{"formula": "orthorhombic lanthanum titanium niobium oxide LaTiNbO₆", "sg": "Pna2₁", "xc": "DFT (LDA)", "net moment [μB/atom]": 0.00}
{"formula": "monoclinic Na₃BP₂", "sg": "C2/m", "xc": "r2SCAN+rVV10", "net moment [μB/atom]": 0.00}
{"formula": "Li2NbSbO6", "sg": "R3", "xc": "DFT (r2SCAN)", "net moment [μB/atom]": 0.00}
{"formula": "rhombohedral Sc-Ru-Zn compound Sc₂RuZn₃", "sg": "R3̄m", "xc": "DFT (r2SCAN)", "net moment [μB/atom]": 0.00}
{"formula": "orthorhombic sodium silver yttrium sulfide NaAgY₂S₄", "sg": "Imma", "xc": "DFT (r2SCAN)", "net moment [μB/atom]": 0.00}
{"formula": "tetragonal palladium monosulfide", "sg": "P4₂/mmc", "xc": "DFT (r2SCAN)", "net moment [μB/atom]": 0.00}
{"formula": "monoclinic calcium ferrate(IV)", "xc": "hybrid DFT (HSE06)", "net moment [μB/atom]": 0.00}
{"formula": "monoclinic InSn₂SbO₈", "sg": "C2/m", "xc": "DFT (r2SCAN)", "net moment [μB/atom]": 0.00}
{"formula": "Tb3InN", "sg": "Pm-3m", "xc": "DFT (r2SCAN)", "remark": "4f moments left out", "net moment [μB/atom]": 0.00}
{"formula": "orthorhombic Hg₂GeS₄", "sg": "Pmn2₁", "xc": "DFT (r2SCAN)", "net moment [μB/atom]": 0.00}
{"formula": "Na2SO4", "sg": "I-4", "xc": "DFT (r2SCAN)", "net moment [μB/atom]": 0.00}
{"formula": "Mg2TaN3", "sg": "Immm", "xc": "DFT (r2SCAN)", "net moment [μB/atom]": 0.00}
{"formula": "tetragonal palladium cadmium telluride Pd₂CdTe", "sg": "I4/mmm", "xc": "DFT (r2SCAN)", "net moment [μB/atom]": 0.00}
{"formula": "hexagonal LiSm₃SiS₇", "sg": "P6₃", "xc": "r2SCAN+rVV10", "remark": "4f moments left out", "net moment [μB/atom]": 0.00}
{"formula": "tetragonal lithium platinum silicide Li₂PtSi", "sg": "P4₂/mmc", "xc": "DFT (r2SCAN)", "net moment [μB/atom]": 0.00}
{"formula": "monoclinic Cu₁₄ZnB₂₂O₃₃", "sg": "Cm", "xc": "DFT (r2SCAN)", "net moment [μB/atom]": 0.00}